Simulation summary

Compound & Symmetry & Functional & Remark & Result \\
\hline
P4SO6 & P21/c & PET-OMat-S+D3(BJ) (machine-learned potential) & without LO-TO splitting & highest-frequency Γ mode without LO–TO splitting 915 cm^-1 \\
MgMn$_2$SnO$_6$ & R3 & MACE-MPA-0 (machine-learned potential) & - & compression modulus 152 GPa \\